DFT results

## CrWTa₄ in P4/mmm, #123, neutral Cr-site vacancy, 24-atom host supercell
r2SCAN-L results
density of electronic states g(E) within roughly 0.4 eV on either side of the Fermi level: 1.025 states/eV per atom